Computed values

ordered InAl0.5Ga0.5BP3 [P1] by RPA@r2SCAN → energy of formation -0.30 eV per atom